At the r2SCAN level, Hf₂S (P6₃/mmc) (+1.5% biaxial strain in the (0001) plane) shows an out-of-plane strain normal to (0001) of -0.919 %. According to r2SCAN, W₅Nb₂ (R-3m) (+0.5% biaxial strain in the (0001) plane) has a lowest optical phonon frequency at Γ (imaginary shown as negative) of 142.0 1/cm.